InGa3O6 (Cm), +1% biaxial strain in the (010) plane, other dimensions held / HSE06@PBE / computed bandgap energy 3.2 eV [experimental value: (In0.25Ga0.75)2O3 (alloy): band gap = 4.55 eV (film)]
MoMn5Ir2 (Amm2, No. 38), biaxially strained by +0.8% in the (010) plane / DFT-PBEsol / computed bandgap energy 0.0 eV
In2GaAlN4 (R3m, No. 160) / B3LYP / computed bandgap energy 1.8 eV
AlBNP (P-6m2) / PBE0 / computed bandgap energy 1.9 eV
Mo3Cr3Si2 (R32), +3% uniaxial strain along [0001], other dimensions held / DFT-PBEsol / computed bandgap energy 0.0 eV
Si6CSn5 (Cm, No. 8), uniaxial strain ∥ [100]: +1.2% / DFT-PBE / computed bandgap energy 0.0 eV
Ga2Al2As3Bi (Pm, No. 6), under biaxial strain of +3% in the (001) plane, other dimensions fixed / HSEsol (remark: doubtful: the step to a band edge, which was taken from another method's bands, may not hold here) / computed bandgap energy 0.0 eV
In8P3As2Sb3 (Pm, No. 6), biaxially strained by -3% in the (100) plane / DFT (LDA) / computed bandgap energy 0.0 eV
Ag2CO3 (P21/m), -0.8% uniaxial strain along [010] / GW (G0W0 from PBE) / computed bandgap energy 1.8 eV [experimental value: unstrained Ag2CO3 (monoclinic, P21/m): band gap = 2.5 eV]
Y2O3 (Ia-3, No. 206), in the unit cell of In2O3 / HSE06@PBE / computed bandgap energy 6.3 eV [experimental value: unstrained Y2O3 (Ia-3): band gap = 5.6 eV (approximate value)]
β1-NiZn, under biaxial strain of -2.4% in the (001) plane, other dimensions fixed / rSCAN / computed bandgap energy 0.0 eV
Ru2PtCuAl2 (P-4m2, No. 115), in the unit cell of Co2PtCuAl2 / DFT-PBEsol / computed bandgap energy 0.0 eV